{"compound": "CH₃CHCH(a) → CH₃CCH(a) + H(a) on the Ru(0001) facet", "method": "RPBE//rev-vdW-DF2", "activation energy from the adsorbed reactant [eV]": 0.45}
{"compound": "H₂(ads) → 2 H(ads) on Mo(110) with 8.9 preadsorbed Cl atoms per nm²", "system": "lateral cell area: 1.12 nm²", "method": "rev-vdW-DF2", "remark": "this method missed its lab check on clean surfaces' barriers", "activation energy from the adsorbed reactant [eV]": 0.57, "E_TS − E(gas-phase reactant) [eV]": 0.52}
{"compound": "BCl₂(a) → BCl(a) + Cl(a) on the Rh(211) facet", "method": "optB88-vdW//rev-vdW-DF2", "remark": "the same calculation in rev-vdW-DF2 missed its lab check", "activation energy from the adsorbed reactant [eV]": 0.00}